| formula | case | method | remark | quadrupole coupling C_Q of ¹⁷O [MHz] | field-gradient asymmetry η |
|---|---|---|---|---|---|
| low-density a-InGaZnO$_{4}$ (ρ = 5.53 g/cm³) | O atom (bonded to 2 In and 1 Zn; 3.02 Å from the defect) at an O vacancy holding one H (charge -1; as H on metal; the missing O was bonded to 1 In, 1 Ga and 2 Zn; nearest metals Ga at 1.9 Å, Zn at 2.0 Å, In at 2.2 Å, Zn at 2.7 Å and Ga at 3.5 Å) | r2SCAN | such values missed their lab check; a learned potential made the glass; it may ionize in a larger cell; metals trap two of the electrons, and in HSE06 such forms are almost never as stable as charge +1 | 4.41 | 0.63 |